formula  space group  functional  energy of formation [eV/atom]
triclinic Zn16Ge15BiSb31Te  P1  HSEsol  -0.03
hexagonal ScHfZr3C4Sb  P6_3mc  r2SCAN meta-GGA  -0.98
orthorhombic LiSrBiMoO6  Pna2_1  r2SCAN meta-GGA  -2.25
SrCu3Ti4O12  Im-3  r2SCAN+U  -2.58
orthorhombic Ta4SbS  Pmma  r2SCAN meta-GGA  -0.42
rhombohedral Sb2SeS2  R-3m  r2SCAN+rVV10  -0.23
rhombohedral Ti2AlC  R-3m  r2SCAN meta-GGA  -0.71
Li2Tl3AgIn6Se12  Cm  r2SCAN+rVV10  -0.72
orthorhombic Li7CaCo10Al12  Amm2  r2SCAN meta-GGA  -0.34
hexagonal LiCa2AsSe  P6_3/mmc  r2SCAN+rVV10  -1.65
orthorhombic IrAsSe  Pca2_1  r2SCAN+rVV10  -0.61
monoclinic SrCaCeIrO6  P2_1  r2SCAN+U  -2.70